Calculated properties

r2SCAN with semicore states gives an O atom (bonded to 3 In at 2.00 to 2.10 Å) in amorphous InGaZnO₄ generated with a cooling rate of 270 K/ps (defect-free, melt-quenched sample 3) (remark: such values missed their lab check; a learned potential made the glass) a C_Q(¹⁷O) of 6.13 MHz.

r2SCAN+rVV10 gives a rearranged form of α-cristobalite SiO2(101) with NH2, after replacing 1.2 NH2 per nm² by Cl (simulation cell with a 1.63 nm² cross-section parallel to the surface) (remark: the surface is metastable, as it has a lower form) a change in the vacuum level from the unmodified surface, with potentials aligned deep in the slab of 0.67 eV.